{"formula": "Sc17Co8Ga7", "sg": "Fm-3m", "xc": "r2SCAN", "energy of formation [eV per atom]": -0.41}
{"formula": "potassium phosphate tribasic (K₃PO₄)", "sg": "P2₁3, No. 198", "xc": "r2SCAN", "mean surface energy of the equilibrium shape [J/m²]": 0.40, "flatness of the equilibrium shape": 1, "elongation of the equilibrium shape": 1, "formation energy of a 5 nm particle [eV per atom]": -2.322}
{"formula": "La₁₆Rh₁₅In₈B", "sg": "Imm2, No. 44", "xc": "PBEsol", "bulk modulus [GPa]": 86}
{"formula": "silicon diselenide (SiSe₂)", "sg": "P2₁/c, No. 14", "xc": "r2SCAN+D4", "energy of formation [eV per atom]": -0.51, "measured": "SiSe2 (phase not stated): formation enthalpy = -177.6 kJ/mol (single crystal, 298.15 K, fluorine combustion calorimetry)"}
{"formula": "La₂NiGeO₆", "sg": "P2₁/c, No. 14", "xc": "r2SCAN+U", "bulk modulus [GPa]": 168}
{"formula": "LiAlTiO₄", "sg": "P4₁22, No. 91", "xc": "r2SCAN", "electronic permittivity by r2SCAN": 3.75}
{"formula": "V₁₆Cd₈C₁₁", "sg": "R3̄m, No. 166", "xc": "r2SCAN", "volume [Å³ per atom]": 12.4}
{"formula": "BiTe₂", "sg": "C2/m, No. 12", "xc": "r2SCAN+D4", "energy of formation [eV per atom]": -0.16}